DFT results

formula	system	method	remark	ΔE_rxn (electronic) [eV]	Gibbs reaction energy at 200 °C, all gases at 1 bar each [eV]	Gibbs reaction energy at 300 °C, all gases at 1 bar each [eV]	Gibbs reaction energy at 400 °C, all gases at 1 bar each [eV]
the reaction 1/2 [RhCl(PF3)2]2(g) → Rh(s) + 2 PF3(g) + 1/2 Cl2(g)	-	r²SCAN+rVV10//rev-vdW-DF2	this method missed its lab check, putting depositions too far uphill	2.59	0.93	0.62	0.32
reaction MoH2(EtCp)2(g) + 14 O2(g) → Mo(s) + 14 CO2(g) + 10 H2(g)	-	RPBE//rev-vdW-DF2	this method missed its lab check, putting depositions too far uphill	-53.97	-60.20	-61.22	-62.28
reaction Ru(acac)2(CO)2(g) + 18 H2O(g) → Ru(s) + 12 CO2(g) + 25 H2(g)	acac: acetylacetonate	RPBE//rev-vdW-DF2	this method missed its lab check, putting depositions too far uphill	7.77	-6.30	-8.28	-10.32
reaction IrF6(g) + 6 AlCl3(g) + 3 H2(g) → Ir(s) + 6 AlCl2F(g) + 6 HCl(g)	-	optB88-vdW//rev-vdW-DF2	this method missed its lab check, putting depositions too far uphill	-7.19	-8.99	-9.37	-9.75